Li2In in Cmcm / r²SCAN / root mean square Fermi speed 0.91 ×10⁶ m/s / coupling weighted logarithmic mean phonon energy 14 meV / coupling weighted root mean square phonon energy 22 meV / lambda times mean square phonon energy 190 meV² / phonon energy below which half of lambda lies 13 meV / highest phonon energy 45 meV